Calculated properties

optB88-vdW//rev-vdW-DF2 predicts that SiCl₄ on Si-terminated tetragonal MoSi₂(112) (remark: the same calculation in rev-vdW-DF2 missed its lab check) has an adsorption energy (negative values indicate binding) of -0.52 eV and a formation energy E_f with respect to gaseous HCl, SiH₄ and H₂ of -3.77 eV. r2SCAN+rVV10 gives GeH₄ on the silanol-free α-quartz SiO₂(0001) surface terminated by Si–O–Si bridges (coverage 0.70 per nm², intact) (remark: not checked against measurements) an E_ads (negative for stable adsorption) of -0.17 eV. r2SCAN+rVV10//rev-vdW-DF2 predicts that Si₂H₆/Rh(111) with 1.3 acac nm⁻² preadsorbed (1.57 nm² cell, acac: acetylacetonate) (remark: the same calculation in rev-vdW-DF2 missed its lab check on clean surfaces; an adsorbed state may be short-lived; only a state on top of the layer, and a chemisorbed one may have been missed; it may split as it lands; the slab's lower magnetic state isn't used) has an adsorption energy (negative values indicate binding) of -0.27 eV. r2SCAN+rVV10 predicts that HCOOH-adsorbed hydroxylated m-HfO₂ (1̄11) surface, 2.3 bridging and 2.3 terminal OH groups/nm² (coverage 0.76 per nm², intact) (remark: not checked against measurements; at best metastable, as a reacted form is lower in r2SCAN+rVV10) has an E_ads (negative for stable adsorption) of -1.48 eV. optB88-vdW//rev-vdW-DF2 predicts that cyclo[C(CH2)CHCHCHCH] adsorbed on Si-terminated PtSi(011) (axes b < a < c) (remark: the same calculation in rev-vdW-DF2 missed its lab check) has an adsorption energy (negative values indicate binding) of -2.76 eV and a formation energy referenced to gas-phase CH₄ and H₂ of 5.01 eV. r2SCAN+rVV10 predicts that SiF2 adsorbed on Si(111), with one H on each top Si atom (coverage 0.87 per nm², intact) (remark: not checked against measurements) has an E_ads (negative for stable adsorption) of -0.29 eV. r2SCAN+rVV10 predicts that Mg(EtCp)2 adsorbed on hydroxylated α-Al2O3(0001), with 15.3 bridging OH per nm² (coverage 0.73 per nm², intact) (remark: not checked against measurements; partly dissociated, with a bond stretched by over 18%) has an E_ads (negative for stable adsorption) of -1.22 eV. r2SCAN+rVV10//rev-vdW-DF2 gives Mo((CH3)3CN)2(N(CH3)2)2 adsorbed on Mo(110) precovered with 1.7 N(CH3)2 per nm² (1.75 nm² cell) (remark: the same calculation in rev-vdW-DF2 missed its lab check on clean surfaces) an adsorption energy (negative values indicate binding) of -4.65 eV and a ΔΔE_ads vs. clean surface (positive = weaker binding) of 0.63 eV.